DFT results

When ordered Hf0.5Zr0.5SiO4 [I-4, tetragonal] is calculated with PBEsol, the hole mass (harmonic mean over directions) is 1.447 m_e.
We ran PBEsol on MgCdHgS3 [P3m1, trigonal] and found that its hole mass (harmonic mean over directions) is 0.254 m_e.
When rutile GeO2 is calculated with LAK, the hole mass (harmonic mean over directions) is 1.333 m_e.
We ran PW91 on AlBN2 [P3m1, trigonal] and found that its hole mass (harmonic mean over directions) is 0.839 m_e.
When GePSe3 [P21/c, monoclinic] is calculated with PBE, the hole mass (harmonic mean over directions) is 1.018 m_e.
When In2PBr [R3m, rhombohedral] is calculated with LDA, the hole mass (harmonic mean over directions) is 0.578 m_e, the shear modulus (Hill average) is 9.99 GPa, the Young's modulus (Hill average) is 26.57 GPa, the elastic constant C11 is 57.07 GPa and the elastic constant C12 is 24.15 GPa.
When GaAlO3 [Pmn21, orthorhombic] is calculated with LDA (remark: doubtful), the hole mass (harmonic mean over directions) is 2.384 m_e.
When TiSiN2O [Cc, monoclinic] is calculated with optB88-vdW (remark: doubtful), the hole mass (harmonic mean over directions) is 2.143 m_e.
When ordered W0.75Mo0.25Se1.5Te0.5 [P3m1, trigonal] (under biaxial strain of -1.5% in the (0001) plane) is calculated with GLLB-SC, the hole mass (harmonic mean over directions) is 1.214 m_e.
When Sr2HfSnO6 [Fm-3m, cubic] is calculated with PBE (remark: doubtful), the hole mass (harmonic mean over directions) is 1.225 m_e.
When Pb2TiHfO6 [P4/mmm] is calculated with PBEsol, the hole mass (harmonic mean over directions) is 0.431 m_e.
We ran r²SCAN on ordered Zr0.5Hf0.5O2 [P21/c, monoclinic] (keeping the ZrTiO4 lattice) and found that its hole mass (harmonic mean over directions) is 2.707 m_e.